DFT results

compound & space group & theory & calculated least direct gap [eV] \\
\hline
orthorhombic (SF₃)(BF₄) & #36 & HSE06 & 7.79 \\